Simulation summary

crystal	system	functional	remark	core-level O 1s binding energy (from the vacuum level of the adsorbate-free surface, calibrated to one measured line) [eV]	core-level O 1s binding-energy shift (relative to the substrate's own line) [eV]
α-cristobalite SiO2(101) with 4.9 single silanols per nm²	O atom (in C6H19N3OTa; bonded to H and Ta; accepting 2 H bonds from O, donating an H bond to O) of the adsorbed product of the step O-Ta(NMe2)4* + H2O → O-Ta(NMe2)3(OH)* + HNMe2 (earlier: Ta(NMe2)5 binds at O-H and loses NMe2 as HNMe2), coverage 0.61 per nm²	HSE06 ΔSCF on r2SCAN+rVV10 geometries	its lab check passed, but had no case like this; the product may have lower forms	536.82	-1.13